First-principles data

pristine monoclinic HfO$_2$(-111), surface Hf atom (bonded to 6 O, and to N of the adsorbate; 1.1 Å below the adsorbate-free surface's top heavy atom) beside intact adsorbed aniline, adsorbed at an areal density of 0.76/nm² by r2SCAN+rVV10 → smallest bonded Hf–O distance 2.07 Å, maximum Hf–O bond length 2.29 Å, Hf–N bond length to the adsorbate 2.44 Å
low-cristobalite SiO$_2$ (101) facet terminated by single silanols at 4.9/nm², Hf atom (in Cl3H2Hf2O3; bonded to 2 O and 3 Cl) of the adsorbed product of the step Hf-O-H* + HfCl4 → Hf-O-HfCl3* + HCl (earlier: HfCl4 binds at O-H and loses Cl as HCl, then H2O replaces the grafted group's Cl with OH, releasing HCl (three times)), adsorbed at an areal density of 0.61/nm² by r2SCAN+rVV10 (remark: the product may have lower forms) → smallest bonded Hf–O distance 1.94 Å, maximum Hf–O bond length 2.19 Å, smallest bonded Hf–Cl distance 2.32 Å, maximum Hf–Cl bond length 2.41 Å, height above the topmost non-hydrogen atom of the adsorbate-free surface 2.6 Å